Calculated properties

- ZrSiO4 (F-43m): WC (remark: doubtful) hole mass (harmonic mean over directions) 2.075 m_e